| Formula | Symmetry | System | Functional | Remark | Result | expt. |
|---|---|---|---|---|---|---|
| wolframite InTaO4 | P2/c | neutral O vacancy (next to 1 Ta), 24-atom cell, from the pure elements | DFT (PBEsol) | doubtful: it includes the strain energy of another functional's geometry | energy of formation 4.72 eV | - |
| O₃SSr | P2₁/m | (010) facet, slab thickness = 13.1 Å | vdW-DF2 | - | surface energy 0.77 J/m² | - |
| CdInAlO4 | R3m | - | DFT (PBE) | doubtful | total (electronic + ionic) dielectric constant 10.8 | - |
| Ge3Si3C2 | P3m1 | Ga substituting for Si (site 2 of 3), 1 in 12 | DFT (PBEsol) | - | unit-cell parameter a 3.422 Å; unit cell dimension c 12.18 Å; avg. dopant–NN distance (3 neighbors) 2.123 Å; ΔV/V (per-atom volumes) 1.522 % | - |
| HLi₄N | C2/c | - | HSE06+D3(BJ) | - | calculated widest band gap in the vicinity of the Fermi level 3.037 eV; calculated HOMO-LUMO gap 3.037 eV | - |
| 2H-AlP | - | (112̄0) facet, slab thickness = 7.7 Å | hybrid DFT (HSE06) | - | calculated direct gap Eg,dir 2.611 eV | bulk AlP (zincblende, F-43m): smallest direct gap = 3.63 eV (at zone centre, extrapolated to 0 K) |
| HfS₂Se₂Zr | C2 | - | DFT (LDA) | - | formation energy from the elements -1.19 eV/atom | - |
| Zr2HfGeO8 | I-4 | - | DFT (PBEsol) | - | crystal density 7.201 g cm⁻³; mean distance to the closest neighbouring atom 1.939 Å; unit-cell parameter a 4.988 Å; unit cell dimension c 10.41 Å; average distance from Ge to its 4 nearest neighbors 1.785 Å; average distance from Hf to its 4 nearest neighbors 2.027 Å | - |
| PtSe₈Sn₃ | C2/m | 2D sheet, 1-layer | rev-vdW-DF2 | - | formation energy from the elements -0.28 eV/atom | - |
| TiMnSi2 | Pmn21 | (100) surface, 5.6 Å film | DFT (PBEsol) | - | work function Φ 4.49 eV | - |
| Hf2Zr2TeSe3S4 | - | sheet | DFT (PBE) | - | alloy formation energy referenced to the corresponding Hf₂Zr₂Se₃S₅ and Hf₂Zr₂Te₅Se₃ sheets -0.403 meV per atom | - |
| ordered Sn₀.₃₇₅Si₀.₁₂₅Ge₀.₅ | P4̄3m | - | DFT (r2SCAN) | - | atomic volume 26.7 A^3/atom | - |
| S₂TaTi | Imm2 | (100) facet, slab thickness = 9.8 Å | DFT (PBEsol) | doubtful: it includes the strain energy of another functional's geometry | surface energy 1.86 J/m² | - |
| GeSi₉Sn₂ | Fmm2 | - | DFT (r2SCAN) | - | average distance from Ge to its 4 nearest neighbors 2.419 Å | - |
| tetragonal C₂Sr | - | V_{C}[0], 48 atoms per supercell | HSEsol | - | calculated HOMO-LUMO gap 0.390 eV; net spin magnetisation per cell 2 Bohr magnetons; largest atomic spin magnetic moment 0.907 Bohr magnetons | - |
| NbO₁₂Sc₂Sr₄Ta | I4/mmm | - | DFT (PBEsol) | - | atomic volume 13.2 A^3/atom | - |